PBEsol run on TiTaCN (R3m, rhombohedral) finished: heat of formation = -1.25 eV per atom
MACE-MPA-0 (machine-learned potential) run on NbTiN2 (R-3m, rhombohedral) finished: heat of formation = -1.39 eV per atom
PBE run on Ti2SrBaO6 (Pm, monoclinic) finished: heat of formation = -3.12 eV per atom
PW91 run on RuTiHfN3 (P3m1, trigonal) finished: heat of formation = -1.00 eV per atom
MACE-MPA-0 (machine-learned potential) run on IrPtRu3Si5 (P4mm, tetragonal) finished: heat of formation = -0.48 eV per atom
MACE-MPA-0 (machine-learned potential) run on Ni3CoGeSi3 (Pm, monoclinic) finished: heat of formation = -0.47 eV per atom
PBE run on WSSe (R3m, rhombohedral) (remark: doubtful: it includes the strain energy of another functional's geometry) finished: heat of formation = -0.67 eV per atom
SevenNet-0 (machine-learned potential) run on SrTiRu6Si4 (P6/mmm) finished: heat of formation = -0.42 eV per atom
r2SCAN+D3(BJ)-ATM run on Nb3Zr2N5 (R-3m, rhombohedral) (remark: doubtful: it includes the strain energy of another functional's geometry) finished: heat of formation = -1.50 eV per atom
PBEsol run on VZrF6 (I4/mmm, tetragonal) finished: heat of formation = -3.26 eV per atom
rev-vdW-DF2 run on Zn3CdO4 (Cmm2) finished: heat of formation = -1.15 eV per atom
SevenNet-l3i5 (machine-learned potential) run on Ta2HfC3 (C2/m, monoclinic) finished: heat of formation = -0.80 eV per atom
MACE-MPA-0 (machine-learned potential) run on PdSb (F-43m, cubic) finished: heat of formation = -0.07 eV per atom
revTPSS run on InGaAsSb (R3m, rhombohedral) (remark: doubtful: it includes the strain energy of another functional's geometry) finished: heat of formation = -0.14 eV per atom
r2SCAN+rVV10 run on Pb4S3Se (C2/m) (remark: doubtful: it includes the strain energy of another functional's geometry) finished: heat of formation = -0.71 eV per atom
PET-MAD-S 1.6+D3(BJ) (machine-learned potential) run on MgCdSSe (P3m1, trigonal) finished: heat of formation = -1.20 eV per atom